Computed values

With DFT-r2SCAN, we obtain for EuMgPb [Pnma, orthorhombic] a computed band-gap energy of 0.00 eV.
With a learned potential, which relaxed it where DFT didn't, we obtain for Mn2O3 [C2/m, monoclinic] a MLIP equilibrium volume V0 of 10.69 Å³/atom, a formation energy of the structure optimised solely with a machine-learnt potential of -1.947 eV per atom and an energy above the hull after geometry optimization with a machine-learning force field alone of 92 meV per atom.